DFT results

According to G₀W₀@r2SCAN (without spin-orbit coupling, for such light atoms), sodium aluminum sulfate (space group C2/m, No. 12) has a calculated least direct gap by G0W0 with spin-orbit coupling of 9.94 eV and a calculated excess of the least direct gap over the band gap by G0W0 with spin-orbit coupling of 0.23 eV.